With r²SCAN, we obtain for Ba2 Bi1 O6 Sc1 in Fm-3m a net spin moment of 0.00 μB per atom.
Calculations on RbGeBr$_{3}$ (rubidium germanium tribromide) in R3c with HSE06 yield a calculated direct gap E$_{g}$^dir of 1.67 eV.
With learned potential, on a structure that it relaxed and DFT didn't, we obtain for Cu2 Nb1 P2(01-11) surface in P-3m1 a hydrogen adsorption energy predicted by a machine-learning interatomic potential on a structure optimised by the potential rather than by DFT of 0.28 eV, a CH$_{3}$ adsorption energy from a machine learning potential (structure relaxed with that potential, not DFT) of 0.78 eV and an adsorption energy difference (H minus CH$_{3}$) from a machine-learning interatomic potential at its own optimized geometry without DFT reoptimization of -0.51 eV.
Calculations on MgO: MgO with 1 B and 2 H added, and 1 Mg removed, in charge state +1, structure 260bcf with r²SCAN yield an energy relative to the starting structure of -3.69 eV.
With PBE, we obtain for In1 Pd2 Ti2 in P4/mbm a cell volume per atom of 17.3 Å^3/atom.
Calculations on La2 Te3 Th1(110) surface in I4/mmm with r2SCAN+rVV10 yield a specific surface energy of 0.58 J/m².
With DD-RSH-CAM, with the vacuum from r2SCAN+rVV10, we obtain for Cs1 Lu1 O2(001) surface in P2$_{1}$/m an E$_{vac}$ − E$_{VBM}$ (DD-RSH-CAM) of 2.99 eV and an electron affinity (EA) from the DD-RSH-CAM hybrid functional of -1.64 eV.
Calculations on Al1 Ge1 Rb1 in P4/nmm with r²SCAN yield a net spin moment of 0.00 μB per atom.